Crystal	Symmetry	System	Theory	ΔE vs. the undeformed cell [meV/atom]	Average in-plane stress (σxx + σyy)/2 (tensile > 0) [GPa]
ZrO2	P42/nmc	+1.5% biaxial strain in the (110) plane, other dimensions held	PET-OMAD-S (machine-learned potential)	6.545	6.007
ordered Mg0.4Zn0.6O	R3m	-3% biaxial strain in the (10-10) plane, other dimensions held	rigid-ion Morse (force field)	22.27	-10.73